Simulation summary

## O vacancy with added N near the interface of HfO2/SiO2 on Si0.75Ge0.25(001) strained to Si, in a-SiO$_2$, 0.1 Å from Si$_{0.75}$Ge$_{0.25}$/SiO$_2$ interface 1 at the top Si$_{0.75}$Ge$_{0.25}$(001) surface
r²SCAN results
remark: one site in one model; shallow levels aren't counted
stable charge with the Fermi level at the VBM of Si0.75Ge0.25: 0.00 e
stable charge with the Fermi level at the CBM of Si0.75Ge0.25: -1 e

## Si vacancy with added H near the interface of pseudomorphic Si0.75Ge0.25 on Si(001), distance from interface 1 into the Si: 3.4 Å
TASK results
remark: one site in one model; shallow levels aren't counted
stable charge with the Fermi level at the VBM of Si0.75Ge0.25: 0.00 e
stable charge with the Fermi level at the CBM of Si0.75Ge0.25: -1 e